{"formula": "ScBi2Sb", "sg": "Cmc21", "xc": "SCAN", "electronic density of states near the Fermi level (within about 0.2 eV) [states/eV per atom]": 0.526}
{"formula": "V3Cr3Ge2", "sg": "Pmm2, #25", "case": "under +1.5% shear between [010] and [001]", "xc": "GGA-PBEsol", "electronic density of states near the Fermi level (within about 0.2 eV) [states/eV per atom]": 0.475, "E_strained − E_unstrained [meV atom⁻¹]": 1.036, "shearing stress [GPa]": 1.805}
{"formula": "PtSn4", "sg": "Ccce, #68", "case": "under +1.5% shear between [010] and [001]", "xc": "HSE12s", "electronic density of states near the Fermi level (within about 0.2 eV) [states/eV per atom]": 0.249, "E_strained − E_unstrained [meV atom⁻¹]": 0.553, "shearing stress [GPa]": 0.441}
{"formula": "HfPt2Se5Te", "sg": "P3m1, #156", "case": "+0.75% biaxial strain parallel to (0001)", "xc": "rev-vdW-DF2", "electronic density of states near the Fermi level (within about 0.2 eV) [states/eV per atom]": 0.151}
{"formula": "HfTa2Se4", "sg": "C2/m, #12", "xc": "r²SCAN", "electronic density of states near the Fermi level (within about 0.2 eV) [states/eV per atom]": 0.550}
{"formula": "Sr2Pt3LiSb4", "sg": "P-4m2, #115", "xc": "r²SCAN", "electronic density of states near the Fermi level (within about 0.2 eV) [states/eV per atom]": 0.350}
{"formula": "HfTiCu", "sg": "Cmmm, #65", "xc": "GGA-PBEsol", "electronic density of states near the Fermi level (within about 0.2 eV) [states/eV per atom]": 0.577, "Hill-averaged shear modulus GH [GPa]": 58.39, "Hill Young's modulus EH [GPa]": 152.6, "Poisson's ratio νH in the Hill approximation": 0.307, "aggregate compressional wave velocity VP [km/s]": 4.643, "aggregate shear-wave velocity VS [km/s]": 2.452}
{"formula": "CoNi2In3", "sg": "P-3m1", "xc": "PBEsol+SOC", "electronic density of states near the Fermi level (within about 0.2 eV) [states/eV per atom]": 0.716, "largest on-site spin moment [Bohr magnetons]": 0.519, "maximum absolute local orbital moment [Bohr magnetons]": 0.056}
{"formula": "Fe6GaAl", "sg": "P4/mmm", "xc": "HSE12s", "electronic density of states near the Fermi level (within about 0.2 eV) [states/eV per atom]": 0.418, "spin polarization near the Fermi level [%]": -39.11, "largest on-site spin moment [Bohr magnetons]": 3.264}
{"formula": "Fe3Ni2", "sg": "P4/mmm", "experimental value": "Fe0.6Ni0.4 (alloy, Fm-3m): ordered moment = 2.44 μB (polycrystal, for Fe, 298 K, disordered, neutron scattering)", "xc": "r²SCAN", "electronic density of states near the Fermi level (within about 0.2 eV) [states/eV per atom]": 0.680, "spin polarization near the Fermi level [%]": -57.59, "largest on-site spin moment [Bohr magnetons]": 2.958, "orbital moment of the most magnetic element [Bohr magnetons]": 0.052}
{"formula": "PtPdSi", "sg": "Amm2, #38", "case": "uniaxial strain ∥ [100]: +3%", "xc": "TPSS", "electronic density of states near the Fermi level (within about 0.2 eV) [states/eV per atom]": 0.224}
{"formula": "IrPd5", "sg": "C2/m, #12", "xc": "optB88-vdW", "electronic density of states near the Fermi level (within about 0.2 eV) [states/eV per atom]": 1.712}